Simulation summary

According to PBEsol on r²SCAN geometries, the recoil ejection of SiH3 from the surface of H-terminated Si(111) (one H per surface Si) after addition of 3.5 HCl per nm² (kick along the outward normal to the group SiH3 as a whole, which has 1 Si-Si bond to the surface and whose Si lies 0.89 Å below the highest atom, 1.15 nm² cell at 0 K) (remark: the same calculation in r2SCAN missed its lab check on differences between elements' cohesive energies) has an unrelaxed binding energy of SiH₃ (cost of removal as a neutral unit, all atoms fixed) of 3.19 eV.